With rev-vdW-DF2, we obtain for CH3C(CH2)CH3 adsorbed on Al-terminated Ni2Al3(10-11) (remark: this method missed its lab check on binding energies) a harmonic Gibbs free energy of adsorption at 10 Pa and 200 °C of -0.19 eV, a harmonic Gibbs free energy of adsorption at 10 Pa and 300 °C of 0.08 eV and a harmonic Gibbs free energy of adsorption at 10 Pa and 400 °C of 0.35 eV. With r²SCAN+rVV10//rev-vdW-DF2, we obtain for adsorbed NbF5 on Si-terminated NbSi2(10-12) carrying 9.8 pre-adsorbed H per nm² (A = 1.53 nm²) (remark: the same calculation in rev-vdW-DF2 missed its lab check on clean surfaces; it may split as it lands; a ligand has nearly left the adsorbed molecule; it binds differently on the clean surface) an adsorption energy relative to that on the clean surface (positive = destabilized) of 0.38 eV. With r²SCAN molecular dynamics, we obtain for one impact of a neutral 35 eV Ar atom on bare Mo(110) (incident along the normal, aimed at a point 0.1 Å from the highest Mo atom, on a line that passes 0.10 Å from Mo at the top and 1.47 Å from Mo 2.1 Å below the top, slab at 0 K, depths below the host's highest atom, negative above it) (remark: one trajectory, not a mean) a ΔE_pot(t = 34.5 fs) of 4.89 eV, a ΔE_pot(t = 44.6 fs) of 11.08 eV, a ΔE_pot(t = 54.7 fs) of 10.62 eV, a ΔE_pot(t = 64.8 fs) of 11.45 eV, a ΔE_pot(t = 107.4 fs) of 19.36 eV and a ΔE_pot(t = 695.7 fs) of 6.20 eV. With r²SCAN+rVV10//rev-vdW-DF2, we obtain for SiH2Cl adsorbed on Ni/Si-terminated NiSi(111) precovered with 1.9 Me-amd per nm² (1.54 nm² cell, Me-amd: N,N'-dimethylacetamidinate) (remark: the same calculation in rev-vdW-DF2 missed its lab check on clean surfaces; the layer rearranges into a higher form than its reference, and a lower one may exist; the search may have missed a lower arrangement of the layer; the clean surface's cell may differ in width) an adsorption energy relative to that on the clean surface (positive = destabilized) of 0.15 eV. With r²SCAN with semicore states, we obtain for an In atom (bonded to 6 O at 2.09 to 2.42 Å) in amorphous In-Ga oxide (In:Ga = 2:1) (defect-free, quenched sample 8) (remark: such values missed their lab check, which had only other elements; a learned potential made the glass) a C_Q(¹¹⁵In) of -262 MHz. With LAK on r²SCAN geometries, we obtain for tin-doped InAlP2 (P-4m2) containing 3.4×10²⁰ cm⁻³ of substitutional Sn_Al (3.12% of that sublattice) (long-range-ordered alloy, regularly spaced neutral dopants, constrained to the pristine r2SCAN cell, no SO coupling) (remark: not checked against measurements) a doping-induced valence band edge shift (aligned at the host cores) of -0.009 eV, an unfolded weight at the valence band edge Ev of 99 %, a tin character of the valence band edge of 0.3 %, a VB edge exchange splitting (minority spin minus majority spin) of 0.008 eV, a CBM shift upon doping, with host-core alignment of -0.015 eV and a Bloch spectral weight of the CB edge of 99 %. Calculations on a Ge dangling bond (backed by two Ge and one Si) near the interface of SiO2 on relaxed Si0.25Ge0.75(001) (0.5 Å into the Si0.25Ge0.75 from interface 2, total charge 0, reaction: Ge• + H2O → Ge-OH + H) with RPBE (remark: one path at one site in one model; the released atom ends up bonded, not free; an end point may not be fully relaxed; the path dips below its end; not checked against measurements) yield a reaction energy of 1.69 eV. Calculations on the gas-phase ligand exchange GeH3Cl + AlH3 → GeH4 + AlH2Cl with CCSD(T)//ωB97X-D3(BJ) (remark: not checked against measurements) yield a 298 K reaction enthalpy of -101.0 kJ/mol. With DD-PBE0 on HSE06 geometries, we obtain for the Al_In-Mo_In complex in bixbyite In2O3 (charge +1, spin 1, on the In site with 6 O at a mean 2.18 Å and the In site with 6 O at a mean 2.19 Å, about C1 symmetry, nucleus: In with 6 O at 2.11 to 2.28 Å, 3.37 Å from the atom with the most spin) (remark: the isotropic part lacks core polarization) an A_iso(¹¹⁵In) of 70.9 MHz and an anisotropic ¹¹⁵In hyperfine interaction constant b (A∥ = a + 2b) of 1.14 MHz. Calculations on one Ne atom in amorphous Zr2Al2O7 with transition-state theory on r²SCAN on r²SCAN+rVV10 geometries (remark: not checked against measurements; a learned potential made the glass; uncertain by an order of magnitude or more; a real film may be far more permeable; in some cells counted from a lower form of the glass) yield a lg P at 25 °C (permeability P in mol/(m·s·Pa), dilute permeant, median over 5 cells) of -65.1, a lg P at 200 °C (permeability P in mol/(m·s·Pa), dilute permeant, median over 5 cells) of -46.3 and a lg P at 400 °C (permeability P in mol/(m·s·Pa), dilute permeant, median over 5 cells) of -36.7. With PBEsol ΔSCF on r²SCAN geometries, we obtain for an Al atom (bonded to 2 O at 1.88 Å and 4 Mo at 2.66 to 3.09 Å; 2.2 Å into the amorphous Al2O3 from the electrode's outer plane) in a stack of pair of Mo(110) electrodes separated by amorphous Al2O3 (remark: atoms' shifts narrowly missed their lab check; one small model of the interface; the stack has a lower, rebuilt form; the shift's zero is unsure by a few tenths of an eV; the frozen core made Al's shifts 12% off in test molecules) an Al 2p peak shift toward higher binding energy from the average position in a-Al2O3 at 3 to 5.5 Å from the metal surface of -1.28 eV, an initial-state contribution to the Al 2p core-level shift relative to the mean line in the amorphous Al2O3 at 3 to 5.5 Å from the metal of 0.01 eV and a final-state term of ΔEB(Al 2p) relative to the mean line 3–5.5 Å from the metal in a-Al2O3 of -1.29 eV. Calculations on Na_Al in wurtzite AlN (charge +1, spin 3/2, about C3v symmetry, nucleus: N with 4 Al at 1.88 to 1.90 Å, 5.12 Å from the atom with the most spin, mean of 3 alike) with PBEsol on HSE06 geometries yield a ¹⁴N isotropic hyperfine coupling constant of 0.34 MHz, a ¹⁴N anisotropic hyperfine constant b (A∥ = a + 2b) of 0.68 MHz, a quadrupolar coupling constant CQ for nitrogen-14 of -0.09 MHz and a Voronoi spin population of the atom of 0.038 electrons. Calculations on the reaction O-H* + O-PO(OMe)2* → (O)2PO(OMe)* + MeOH (later ligand exchange; following O-H* + PO(OMe)3 → O-PO(OMe)2* + MeOH; the grafted P is bonded to one O of the surface) on a-SiO2 (4.1 OH/nm²) (simulation cell of area 1.45 nm²) with r²SCAN+rVV10 (remark: one patch of a glass that a learned potential made) yield a calculated band gap of the thin slab before the reaction step (surface states included) of 6.14 eV, a calculated thin-slab band gap including surface states at the transition state of 5.35 eV and a calculated E_LUMO − E_HOMO of the thin slab after the step (surface states counted, any volatile product removed) of 6.10 eV. With r²SCAN with a full core hole, we obtain for an O atom (neighbours Ga at 1.85 Å (which has 4 O), Ga at 1.91 Å (5 O), Ga at 1.96 Å (5 O); 2.31 Å from the defect) at an O vacancy (charge +2; the missing O was bonded to 4 Ga; nearest metals Ga at 2.1 Å, Ga at 2.2 Å, Ga at 2.3 Å, Ga at 2.5 Å and Ga at 3.4 Å) in amorphous Ga2O3 (remark: such values missed their lab check; a learned potential made the glass) a shift in the O K-edge absorption threshold with respect to the same atom without the defect of 0.57 eV and an O K-edge NEXAFS centroid shift referenced to the same atom without the defect of -0.07 eV. Calculations on perovskite SrZrO3 with 2 Ta for Zr and 1 Sr vacancy in 8 formula units (lowest arrangement found, stress-free, space group P1, pseudocubic axes a ≤ b ≤ c) with LDA (remark: not checked against measurements; includes local shifts around the defects) yield an average polar displacement of Zr along a of 0.001 Å, a mean polar off-centring of zirconium along the b axis of 0.010 Å and an avg. Zr polar shift ∥ c of 0.025 Å. Calculations on outward diffusion of H at the Si-terminated Mo3Si(110) surface (1.5 H atoms/nm², from its most stable site 2.15 to 4.3 Å deep to that up to 2.15 Å deep) with rev-vdW-DF2 (remark: not checked against measurements; not the effective barrier, as the route passes a lower minimum that would trap the atom) yield a saddle-point energy relative to the initial site, ZPE not included of 0.38 eV. Calculations on wurtzite GaN co-doped with Sr (25% of cation sites) and Ti (25% of cation sites) (0 GPa, Ga24Sr12Ti12N48 quasirandom supercell, single configuration, one polar domain) with r²SCAN+rVV10 (remark: this method missed its lab check) yield a piezoelectric strain coefficient d33 of 9.7 pm/V, a piezoelectric strain coefficient d31 of -3.9 pm/V, a piezoelectric strain coefficient d15 of -4.7 pm/V and a d33,f (clamped film, along c) of 5.88 pm/V. Calculations on Zn_Ti in TiSi [Pnma, No. 62] with optB86b-vdW on r²SCAN geometries (remark: not checked against measurements) yield a solution energy of Zn relative to bulk Zn and bulk Ti of 3.17 eV. With RPBE on rescaled r²SCAN geometries, we obtain for one He atom captured by the Al monovacancy in CoAl [Pm-3m, No. 221] (remark: not checked against measurements; run without spin, though r2SCAN would give the crystal moments) a log10 of the vacancy concentration per host atom required to trap 50% of the He at 100 °C of -48.0, a log10 of the vacancy concentration per host atom required to trap 50% of the He at 400 °C of -26.5 and a log10 of the vacancy concentration per host atom required to trap 50% of the He at 800 °C of -16.6. With one-shot HSE06 on r²SCAN+rVV10 orbitals and geometries, we obtain for a free film of layered hexagonal (P63/mmc) ZnO (clean, from E_bulk and γ only) (remark: the same calculation in r2SCAN+rVV10 missed its lab check; rough under about 2 nm) a thickness below which it is more stable than the wurtzite (P63mc) phase (at that phase's density) of 1.4 nm. Calculations on oxygen vacancy in amorphous tin–zinc oxide (Sn:Zn atomic ratio 1:2) (site-averaged value) with HSE06 (relaxed in HSE06) (remark: a learned potential made the glass; not checked against measurements; the RPA puts such levels lower in energy; some of its traps are shallow in r2SCAN, and may ionise in a larger cell) yield a (+2/0) thermodynamic transition level below the conduction band edge of 0.05 eV, an Ec − E(+2/0), both charge states taken after any downhill hop of -0.04 eV and a +2/0 transition level below the conduction band, with both charges kept at one site of 0.22 eV. With r²SCAN+rVV10, we obtain for a gain peak (mostly the rock of CH3 bonded to C) in the infrared difference spectrum (after less before, reacting groups only, field normal to the surface, 20 cm-1 line width) of the step Hf(NEtMe)4 → Hf(NEtMe)3* + NEtMe* on bare Ge(100), with buckled dimers (p(2×2)) (1.3 nm² cell) (remark: the product may have lower forms) a harmonic vibrational frequency of 1077 cm-1. With HSE06-D3(BJ)//r²SCAN+rVV10, we obtain for the reaction La* + 3 CH3COOH(g) → La vacancy holding 3 H + La(CH3COO)3(g) at a top La atom (originally bonded to 6 O) on pristine (0001) facet of h-La2O3 (cell area 1.20 nm²) (remark: r2SCAN+rVV10 missed its lab check on which materials etch) an overall reaction energy per removed atom of -1.28 eV. Calculations on W-O bond breaking by acid hydrolysis (H3O⁺, aqueous) in the WO2(OH)-OWO2OH cluster model of WO3 (hydrolysis in 1 M etchant with 3 extra explicit solvent waters) with r²SCAN-D4/SMD//B3LYP-D4 (remark: this method missed its lab check; the change with temperature is unreliable; the metal has fewer neighbors than in many solids, so may react far more easily than its film; the metal may hold too few waters; ωB97M-V's barriers on metals are below measured ones; forms with a further bridge, which can be much lower, were left out) yield a log10 k (Eyring, per bond, k in s⁻¹, 80 °C, 1 M etchant) of 6.0 and a log10 k (Eyring, per bond, k in s⁻¹, 160 °C, 1 M etchant) of 6.2. Calculations on an In atom (with a share of the trapped electrons; neighbours O at 2.09, 2.22, 2.24 and 2.27 Å; nearest metal Ga at 2.66 Å; 2.82 Å from the defect) at an O vacancy holding one H (charge -1; as H on metal; the missing O was bonded to 1 In and 2 Ga; nearest metals Ga at 2.0 Å, Ga at 2.2 Å, In at 2.3 Å, In at 2.8 Å and In at 3.5 Å) in amorphous In-Ga oxide (In:Ga = 1:1) with r²SCAN ΔSCF (remark: not checked against measurements; a learned potential made the glass; metals trap two of the electrons, and in HSE06 such forms are almost never as stable as charge +1; includes a lasting rearrangement of the glass; without the cell's charged background, about 0.2 eV higher per unit of positive charge) yield an In 3d core-level shift (CLS) from the mean In binding energy in the pristine film of -0.27 eV. With r²SCAN+rVV10, we obtain for a substrate-free Hf0.5Zr0.5O2 film 6 cation layers thick, cut parallel to the (-111) plane of the monoclinic P21/c crystal (Hf and Zr in alternate planes, bare, doped with 1 Y for Hf and 1 interstitial H per 44 Å² cell, dopants in the second cation layer) (remark: this method missed its lab check) an energy of segregation from the film centre (negative if exothermic) of 0.011 eV per Y. With r²SCAN+rVV10 on rev-vdW-DF2 geometries, we obtain for an ordered monolayer of the thiol C8H18S (R-SH → RS* + ½ H2, R = octyl) on bare NiAl(110) (remark: this kind of calculation missed its lab check) an energetically most favourable coverage on a per-molecule basis, of 3.46 and 4.33 of 3.46 molecules/nm². With r2SCAN, we obtain for vacancy-mediated migration of Rh in HfN [Fm-3m, No. 225] (on the Hf sublattice, in a pair with one Hf vacancy) a Bader charge on Rh in the most stable configuration of -0.22 e, a Rh magnetic moment in the lowest-energy configuration of 0 μB, a ground-state relaxation volume of -0.3 Å3, a shortest Rh-N distance in the lowest-energy state of 2.04 Å and a shortest Rh-Hf distance in the lowest-energy state of 2.58 Å. With transition-state theory on r²SCAN+rVV10, we obtain for the reaction W(CO)5* → W(CO)4* + CO* (further dissociation; following W(CO)6 → W(CO)5* + CO*; the grafted W is bonded to three Co of the surface) on clean Co(0001) (surface supercell of 0.84 nm²) (remark: not checked against measurements; the saddle may be that of another motion) a log₁₀ of the first-order rate constant for crossing the barrier from the start of the path, in s⁻¹, at 100 °C of 7.5, a log₁₀ of the first-order rate constant for crossing the barrier from the start of the path, in s⁻¹, at 200 °C of 8.7, a log₁₀ of the first-order rate constant for crossing the barrier from the start of the path, in s⁻¹, at 300 °C of 9.5 and a log₁₀ of the first-order rate constant for crossing the barrier from the start of the path, in s⁻¹, at 400 °C of 10.1. With transition-state theory on r²SCAN+rVV10, we obtain for the reaction Si-Si + HCl → Si-Cl + H-Si of one molecule with one Si-Si bond in a-Si:H with 10 at.% H (H12Si108 model) (single site chosen for low TS energy: bond length 2.33 Å, attacked Si bound to 4 Si, leaving Si bound to 4 Si at 89°, 111° and 134° to the reacting bond) (remark: not checked against measurements; a learned potential made the glass; other bonds change too; some cells of the glass have a lower form; may be several orders of magnitude too high; no tunnelling or back reaction) a log10 of the reaction rate per bond in s⁻¹ at 25 °C, in equilibrium with the gas at 1 bar of 2.9. With ωB97M-V//ωB97X-D3(BJ), we obtain for the gas-phase dissociation Mn(OH)(Me-amd)⁻ → Mn(Me-amd) + OH⁻ (Me-amd: N,N'-dimethylacetamidinato) (remark: not checked against measurements; spin-contaminated) a dissociation energy (T = 0 K) of 2.87 eV. With PBEsol at r²SCAN's lattice, we obtain for the C_O-Ge_Zr complex in monoclinic ZrO2 (net charge +4, oxygen site of coordination number 3, defect symmetry C1) an average distance between the defect C atom and 2 neighboring O atoms of 1.274 Å.